DFT results

monoclinic HfO2 (P21/c), (Ca_Hf–Cu_i) defect complex, charge +2, spin 1/2, about C1 symmetry, nucleus: O with 3 Hf at 2.12 to 2.16 Å and 1 O at 2.30 Å, 2.3 Å from the atom with the most spin | hybrid DFT (HSE06) | principal ¹⁷O hyperfine value (smallest in size): 9.67 MHz | principal ¹⁷O hyperfine value (middle in size): 10.7 MHz | principal ¹⁷O hyperfine value (largest in size): -198 MHz | core-polarization part of the isotropic ¹⁷O hyperfine coupling: 59.3 MHz
a-InGaZnO4 (6.9 OH/nm²), band of the twist of CH2 bonded to C and N (mixed with the wag of CH2 bonded to C and N; the higher in wavenumber of 2 such; one mode per cell) at the reacting site before the step O-H* + O-SiH2(NEt2)* → (O)2SiH2* + HNEt2 (earlier: SiH2(NEt2)2 binds at O-H and loses NEt2 as HNEt2), 1.2 nm² cell | rev-vdW-DF2 (remark: such values missed their lab check in r2SCAN+rVV10; one small patch, and a learned potential made the glass) | harmonic wavenumber: 1316 cm-1
Hg-doped InP (F-43m, 6.1×10²⁰ cm⁻³, 3.12% of In sites substituted), periodic array of neutral dopants, at the undoped r2SCAN+rVV10 lattice, no spin-orbit coupling | HSE06 on r2SCAN geometries (remark: not checked against measurements) | shift of the valence band edge on doping (aligned at the host's cores): 0.133 eV | spectral weight kept by the valence band edge: 94 % | share of the valence band edge on Hg: 3.6 % | shift of the conduction band edge on doping (aligned at the host's cores): 0.035 eV | spectral weight kept by the conduction band edge: 100 % | share of the conduction band edge on Hg: 1.1 %
aqueous oxidation of the Si-Si bond of SiF3-SiF3 (a cluster model of silicon) by peracetic acid, 3 further explicit waters, etchant at 1 mol/L, multistep oxidation | ωB97M-V/C-PCM//B3LYP-D4 (remark: this method missed its lab check; no saddle was found, so a constrained structure stands in for it) | Gibbs energy of the fourth transition state relative to the separated reactants (Si-O breaks and H transfer, 25 °C): 17.0 kJ/mol
In_Hf defect near the interface between amorphous HfO2 and the amorphous InGa3Zn2O8 beneath it, 5.7 Å into the amorphous HfO2 from interface 2, at a site bonded to 7 O | hybrid DFT (HSE06) (remark: one site in one model) | net spin moment (charge state +1): 0.00 μB | length of the In atom's shortest bond, to O (charge state +1): 2.045 Å | intrinsic atomic orbital (IAO) charge of the In atom (charge state +1): 1.18 e
monoclinic ZrO2, (Al_Zr–Hf_Zr) defect complex, charge 0, spin 1/2, about C1 symmetry, nucleus: Al with 6 O at 1.85 to 2.11 Å, part of the defect, 2.11 Å from the atom with the most spin | hybrid DFT (HSE06) (remark: a lower, rearranged state exists; the isotropic part lacks core polarization) | principal ²⁷Al hyperfine value (smallest in size): -13.2 MHz | principal ²⁷Al hyperfine value (middle in size): -15.7 MHz | principal ²⁷Al hyperfine value (largest in size): -15.8 MHz
Ti2AlN (P63/mmc), magnesium diffusion via vacancies, on Al's site, paired with a vacancy of Al | RPBE on r2SCAN geometries (remark: not checked against measurements) | solute-vacancy binding energy (positive if they attract): -0.03 eV
Ce-substituted Zn2SnO4 (P4122) (6.25% Sn-site substitution, [Ce] = 7.7×10²⁰ cm⁻³), periodic array of neutral dopants, at the undoped r2SCAN lattice, site symmetry 2 | DFT (r2SCAN) (remark: not checked against measurements) | mean nearest-neighbor distance of Ce: 2.238 Å | shortest nearest-neighbor distance of Ce: 2.154 Å | longest nearest-neighbor distance of Ce: 2.315 Å | displacement of Ce from the lattice site: 0.14 Å | mean nearest-neighbor distance of the replaced atom in the undoped host: 2.076 Å
SiH2I2* → SiHI2* + H* on CoSi(100) (Co/Si-terminated) with 3.2 nm⁻² of preadsorbed N,N'-dimethylacetamidinate, 1.56 nm² cell, Me-amd: N,N'-dimethylacetamidinate | RPBE//rev-vdW-DF2 (remark: the layer has a lower arrangement that the search missed; the barrier may be too low, as DFT didn't follow the whole path; it binds differently on the clean surface; the clean surface's cell may differ in width; the clean surface's value is doubtful) | energy of the transition state less that on the clean surface, both relative to the gas: 3.06 eV
otherwise H-terminated Si(110), band of the Si-H stretch of SiH bonded to two Cl and Ge (one mode per cell) at the reacting site after the step SiHCl3(g) → SiHCl2* + Cl* (at two bonded surface atoms (bare Ge and bare Ge)), 1.3 nm² cell | DFT-PBEsol (remark: the product may have lower forms) | mean length of the stretching bonds: 1.491 Å
Mg at the Al Σ11 (332) symmetric tilt GB with [1-10] tilt axis (fcc), one solute atom per 1.12 nm² | DFT (r2SCAN) (remark: not checked against measurements) | free-surface segregation energy from a substitutional site in bulk Al (negative if bound) (solute left where the cleavage finds it): -0.26 eV
amorphous Ga-Zn oxide (Ga:Zn = 5:1), O atom (bonded to 3 Ga; 2.64 Å from the defect) at an O vacancy (charge +2; the missing O was bonded to 3 Ga; nearest metals Ga at 1.8 Å, Ga at 1.9 Å, Ga at 2.6 Å, Ga at 3.2 Å and Ga at 3.3 Å) | LAK on r2SCAN geometries (remark: such values missed their lab check; a learned potential made the glass; includes a lasting rearrangement of the glass) | quadrupole coupling C_Q of ¹⁷O: 5.36 MHz